Calculated properties

compound; symmetry; system; observed; theory; remark; vacuum work function [eV]
TiVGe2Si2; F222; (110) surface, 8.2 Å film; -; LDA; -; 4.29
tetragonal TiCrN2 (1 1 0); P4/mmm; 6.2 Å thick; -; PBE; -; 3.33
cubic LiCd (1 1 0); Fd-3m; 9.2 Å thick; -; PBE+D3(BJ); -; 3.90
B33 HfNi (0 0 1); -; 8.1 Å thick; -; PBE; -; 4.02
Ru; -; (111) slab, ~11 Å thick, outermost Ru replaced by Ir; -; PBEsol; -; 5.41
cubic SnSTe (0 0 1); F-43m; 5.6 Å thick; -; PBE; -; 4.71
CaBi2; -; (001) slab, ~9 Å thick; -; vdW-DF-cx; -; 3.68
tetragonal PtCoAl (1 0 0); I4mm; 4.1 Å thick; -; PBEsol; -; 4.55
Mn2SbPSe6; -; 2D sheet; -; PW91; doubtful; 4.95
hexagonal CaGa2 (11-20); P6_3/mmc; 9.0 Å thick; -; revPBE; -; 3.31
TiTaRu2; P4/mmm; (110) surface, 8.7 Å film; -; PBEsol; -; 4.67
hexagonal ThAg2 (11-20); P6/mmm; 12.0 Å thick; -; r²SCAN; -; 3.72
tetragonal ZrHfN2 (1 1 0); P4/mmm; 6.8 Å thick; -; PBE; -; 2.27
B20 NiSi (0 0 1); -; 11.2 Å thick; NiSi (Pnma): work function 4.84 eV; WC; -; 4.67
orthorhombic WTa (0 1 0); Cmmm; 13.7 Å thick; -; PBEsol; -; 4.88
CoAgAs2; P-3m1; (11-20) surface, 5.7 Å film; -; LDA; -; 5.03